tetragonal Al$_{4}$Ti [I4/m] / HSE06 / ΔH$_{f}$ -0.23 eV/atom
monoclinic Ba$_{2}$GeTe$_{4}$ [P2$_{1}$/m] / GGA-PBEsol / ΔH$_{f}$ -1.02 eV/atom
defect chalcopyrite ZnGa2Te4 [I-4] / GGA-PBEsol / ΔH$_{f}$ -0.33 eV/atom
orthorhombic Cd$_{2}$MgSe$_{3}$ [Cmc2$_{1}$] / PET-OMat-S (machine-learned potential) / ΔH$_{f}$ -0.83 eV/atom
orthorhombic Au$_{2}$CaGa$_{4}$Y [Amm2] / r²SCAN / ΔH$_{f}$ -0.69 eV/atom
tetragonal PtSnSr [P4/nmm] / BEEF-vdW / ΔH$_{f}$ -0.72 eV/atom
hexagonal Mo$_{3}$N$_{4}$Ti [P$\bar{6}$m2] / GGA-PBEsol / ΔH$_{f}$ -0.88 eV/atom
triclinic BaCu$_{2}$S$_{3}$SeSn [P1] / PET-MAD-S 1.6 (machine-learned potential) / ΔH$_{f}$ -0.94 eV/atom